We ran DD-r2SCAN on substitutional Sc on the Hf site in hafnon (HfSiO4) (spin-polarized, total moment 2 μB at charge state +1 and 1 μB at charge state 0) (remark: the same atoms are lower as another defect) and found that its mass-weighted displacement ΔQ between the charge states (+1/0) is 2.65 amu^½ Å and its largest displacement of an atom between the charge states (+1/0) is 0.17 Å.

We ran r2SCAN on Sr on Zr's site in monoclinic ZrO2 (space group P21/c) (net spin 0 μB at charge 0 and 1 μB at charge -1, in a metastable form at charge 0) (remark: one charge is never the lowest (negative U)) and found that its mass-weighted displacement ΔQ between the charge states (0/-1) is 3.96 amu^½ Å and its largest displacement of an atom between the charge states (0/-1) is 0.45 Å.

When substitutional Ge on the Si site complexed with an interstitial Na atom in alpha-quartz SiO2 (M_tot = 0 μ_B at q = +1, M_tot = 1 μ_B at q = 0, metastable state at q = +1) is calculated with HSE06 (remark: one charge is never the lowest (negative U)), the mass-weighted displacement ΔQ between the charge states (+1/0) is 7.94 amu^½ Å and the largest displacement of an atom between the charge states (+1/0) is 0.81 Å.

We ran HISS on substitutional Cu on the Y site in bixbyite Y2O3 (6-fold O-coordinated Y site, mean distance 2.28 Å, total magnetic moment 2 μB for q = +2 and 1 μB for q = +1) (remark: the same atoms are lower as another defect) and found that its mass-weighted displacement ΔQ between the charge states (+2/+1) is 2.68 amu^½ Å and its largest displacement of an atom between the charge states (+2/+1) is 0.17 Å.

When substitutional Ge on the Si site complexed with an interstitial H atom in 4H-SiC (space group No. 186) (at the k site of the Si sublattice, magnetization 0 μB (charge state +1) and 1 μB (charge state 0), metastable geometry in charge state +1) is calculated with HSE06 (remark: one charge is never the lowest (negative U)), the mass-weighted displacement ΔQ between the charge states (+1/0) is 1.67 amu^½ Å and the largest displacement of an atom between the charge states (+1/0) is 1.16 Å.

When substitutional Ta on the Al site in α-Al2O3 (spin-polarized, total moment 1 μB at charge state +1 and 2 μB at charge state 0) is calculated with DD-r2SCAN, the mass-weighted displacement ΔQ between the charge states (+1/0) is 1.24 amu^½ Å and the largest displacement of an atom between the charge states (+1/0) is 0.12 Å.

We ran DD-r2SCAN on substitutional S on the O site in ZrHfO4 (space group No. 7) (on the O sublattice with 2 Hf and 2 Zr neighbours, average bond length 2.19 Å, total magnetization 1 μB for q = +5 and 0 μB for q = +4, in a metastable structure at q = +4) (remark: it has rearranged away from the named sites; one charge is never the lowest (negative U); an unsure charge correction; a lower structure may be missing) and found that its mass-weighted displacement ΔQ between the charge states (+5/+4) is 6.86 amu^½ Å and its largest displacement of an atom between the charge states (+5/+4) is 0.90 Å.

We ran HSE06 on a substitutional Au impurity complexed with a substitutional Ge impurity in diamond cubic Si (space group No. 227) (M_tot = 3 μ_B at q = 0, M_tot = 2 μ_B at q = -1, metastable state at q = -1) (remark: the spin is unsure; the pair isn't bound at some charges) and found that its mass-weighted displacement ΔQ between the charge states (0/-1) is 2.46 amu^½ Å and its largest displacement of an atom between the charge states (0/-1) is 0.13 Å.

When substitutional C on the N site in cubic BN (space group No. 216) (spin-polarized, total moment 0 μB at charge state +1 and 1 μB at charge state 0) is calculated with HSE06, the mass-weighted displacement ΔQ between the charge states (+1/0) is 0.94 amu^½ Å and the largest displacement of an atom between the charge states (+1/0) is 0.20 Å.

We ran DD-r2SCAN on substitutional Li on the Ga site complexed with a missing O atom in β-Ga2O3 (6 O around the Ga site (mean 2.00 Å) and 3 Ga around the O site (mean 1.87 Å), M = 1 μ_B for charge -1, 0 μ_B for charge -2, charge -1 in its metastable form) (remark: one charge is never the lowest (negative U)) and found that its mass-weighted displacement ΔQ between the charge states (-1/-2) is 3.41 amu^½ Å and its largest displacement of an atom between the charge states (-1/-2) is 0.25 Å.

When substitutional Bi on the Sn site in rutile SnO2 (spin-polarized, total moment 0 μB at charge state +1 and 1 μB at charge state 0) is calculated with HISS, the mass-weighted displacement ΔQ between the charge states (+1/0) is 1.46 amu^½ Å and the largest displacement of an atom between the charge states (+1/0) is 0.11 Å.

We ran HSE06 on interstitial Ni in monoclinic HfO2 (space group P21/c) (net spin 1 μB at charge -1 and 0 μB at charge -2) (remark: one charge is never the lowest (negative U)) and found that its mass-weighted displacement ΔQ between the charge states (-1/-2) is 6.73 amu^½ Å and its largest displacement of an atom between the charge states (-1/-2) is 0.76 Å.